Calculated properties

We ran DFT (r2SCAN) on tetragonal tungsten disilicide (WSi2) (I4/mmm, #139) (C11b structure, in tension along [110], other stresses relaxed) (remark: past the first instability in r2SCAN) and found that its strain energy at 12.5% tensile strain is 227.1 meV per atom, its strain energy at 15% tensile strain is 305.8 meV per atom, its strain energy at 17.5% tensile strain is 389.3 meV per atom, its strain energy at 20% tensile strain is 475.7 meV per atom, its strain energy at 22.5% tensile strain is 563.3 meV per atom and its strain energy at 25% tensile strain is 650.7 meV per atom.
When Ru (P63/mmc) (in tension along [0001], other stresses relaxed) is calculated with DFT (r2SCAN) (remark: past the first instability in r2SCAN), the strain energy at 22.5% tensile strain is 712.6 meV per atom.
When Ga2O3 (C2/m) (β-gallia-type structure, axes b < c < a, β = 104°, in shear on (100) along [001], other stresses relaxed) is calculated with DFT (r2SCAN), the E_strain at shear strain γ = 21% is 121.8 meV per atom, the E_strain at shear strain γ = 21.9% is 131.4 meV per atom and the E_strain at shear strain γ = 22.3% is 136.1 meV per atom.
When cubic aluminum (Al) (Fm-3m, #225) (in tension along [110], other stresses relaxed) is calculated with DFT (r2SCAN), the strain energy at 15% tensile strain is 66.5 meV per atom and the strain energy at 17.5% tensile strain is 80.2 meV per atom.
When monoclinic hafnium oxide (HfO2) (P2_1/c, #14) (baddeleyite structure, axes a < b < c, β = 100°, in compression along [100], other stresses relaxed) is calculated with DFT (r2SCAN), the stored elastic energy at 12% strain in compression is 100.6 meV per atom and the stored elastic energy at 14% strain in compression is 127.4 meV per atom.
We ran DFT (r2SCAN) on cubic aluminum arsenide (AlAs) (F-43m, #216) (in shear on (111) along [1-10], other stresses relaxed) and found that its E_strain at shear strain γ = 1.4% is 0.5 meV per atom, its E_strain at shear strain γ = 3.5% is 3.2 meV per atom, its E_strain at shear strain γ = 7% is 12.6 meV per atom, its E_strain at shear strain γ = 10.5% is 28.0 meV per atom, its E_strain at shear strain γ = 14% is 48.9 meV per atom and its E_strain at shear strain γ = 17.5% is 74.8 meV per atom.
When cubic rhodium (Rh) (Fm-3m, #225) (in shear on (110) along [001], other stresses relaxed) is calculated with DFT (r2SCAN) (remark: run without spin, though a magnetic state lies lower at the highest stress; past the first instability in r2SCAN), the E_strain at shear strain γ = 14% is 155.1 meV per atom, the E_strain at shear strain γ = 17.5% is 232.3 meV per atom, the E_strain at shear strain γ = 21% is 318.3 meV per atom, the E_strain at shear strain γ = 24.5% is 410.3 meV per atom, the E_strain at shear strain γ = 28% is 502.5 meV per atom and the E_strain at shear strain γ = 29.8% is 547.9 meV per atom.
When rhombohedral germanium telluride (GeTe) (R3m, #160) (polar rhombohedral structure, in tension along [0001], other stresses relaxed) is calculated with DFT (r2SCAN), the strain energy at 1% tensile strain is 0.2 meV per atom, the strain energy at 2.5% tensile strain is 1.3 meV per atom, the strain energy at 5% tensile strain is 4.5 meV per atom, the strain energy at 6.2% tensile strain is 6.5 meV per atom, the strain energy at 6.9% tensile strain is 7.6 meV per atom and the strain energy at 7.5% tensile strain is 8.8 meV per atom.
When cubic titanium nitride (TiN) (Fm-3m, #225) (in tension along [210], other stresses relaxed) is calculated with DFT (r2SCAN), the strain energy at 1% tensile strain is 1.5 meV per atom, the strain energy at 2.5% tensile strain is 9.0 meV per atom, the strain energy at 5% tensile strain is 33.1 meV per atom, the strain energy at 7.5% tensile strain is 68.9 meV per atom and the strain energy at 10% tensile strain is 113.1 meV per atom.
We ran DFT (r2SCAN) on cubic ruthenium aluminide (RuAl) (Pm-3m, #221) (in shear on (112) along [11-1], other stresses relaxed) (remark: run without spin, though a magnetic state lies lower at the highest stress) and found that its E_strain at shear strain γ = 1.4% is 0.8 meV per atom, its E_strain at shear strain γ = 3.5% is 5.2 meV per atom, its E_strain at shear strain γ = 7% is 21.3 meV per atom, its E_strain at shear strain γ = 10.5% is 48.6 meV per atom, its E_strain at shear strain γ = 14% is 87.1 meV per atom and its E_strain at shear strain γ = 17.5% is 135.6 meV per atom.
When tetragonal titanium aluminide (TiAl) (P4/mmm, #123) (L10 structure, in tension along [001], other stresses relaxed) is calculated with DFT (r2SCAN), the strain energy at 15% tensile strain is 133.1 meV per atom and the strain energy at 17.5% tensile strain is 177.9 meV per atom.
We ran DFT (r2SCAN) on Si3N4 (P63/m) (β-Si3N4-type structure, in compression along [0001], other stresses relaxed) (remark: past the peak, where the crystal may have given way; past the first instability in r2SCAN) and found that its stored elastic energy at 26% strain in compression is 2030.1 meV per atom.
When an ordered alloy formed by replacing 1 out of every 6 Ga atoms with Al in gallium nitride (GaN) (P6_3mc, #186) (wurtzite structure, neutral Ga5AlN6 cell of symmetry P31m, in shear on (10-10) along [-12-10], other stresses relaxed) is calculated with DFT (r2SCAN), the E_strain at shear strain γ = 1.4% is 0.8 meV per atom, the E_strain at shear strain γ = 3.5% is 5.0 meV per atom, the E_strain at shear strain γ = 7% is 19.9 meV per atom, the E_strain at shear strain γ = 10.5% is 44.2 meV per atom, the E_strain at shear strain γ = 14% is 77.0 meV per atom and the E_strain at shear strain γ = 17.5% is 116.8 meV per atom.
When CdTe (F-43m) (in shear on (111) along [1-10], other stresses relaxed) is calculated with DFT (r2SCAN), the E_strain at shear strain γ = 1.4% is 0.2 meV per atom, the E_strain at shear strain γ = 3.5% is 1.4 meV per atom, the E_strain at shear strain γ = 7% is 5.6 meV per atom, the E_strain at shear strain γ = 10.5% is 12.4 meV per atom, the E_strain at shear strain γ = 14% is 21.7 meV per atom and the E_strain at shear strain γ = 17.5% is 33.2 meV per atom.
We ran DFT (r2SCAN) on trigonal silica (SiO2) (P3_121, #152) (α-quartz structure, in uniaxial strain normal to (0001), lateral lattice held) and found that its strain energy at 15% tensile strain is 97.7 meV per atom, its strain energy at 18% tensile strain is 153.0 meV per atom, its strain energy at 21% tensile strain is 222.4 meV per atom, its strain energy at 24% tensile strain is 305.2 meV per atom, its strain energy at 27% tensile strain is 400.7 meV per atom and its strain energy at 30% tensile strain is 508.1 meV per atom.
We ran DFT (r2SCAN) on Mo (Im-3m) (in compression along [110], other stresses relaxed) and found that its stored elastic energy at 11% strain in compression is 193.1 meV per atom, its stored elastic energy at 12% strain in compression is 227.4 meV per atom, its stored elastic energy at 13% strain in compression is 262.0 meV per atom and its stored elastic energy at 14% strain in compression is 294.9 meV per atom.